At the DFT (r2SCAN) level, Ti5CN4 (space group I4/mmm, no. 139) shows a computed band gap Eg of 0.0 eV.

According to HISS, the (1 0 0) surface of BaAg2InSe4 (space group I-42m, no. 121) (film 10.8 angstroms in thickness) has a computed band gap Eg of 0.0 eV.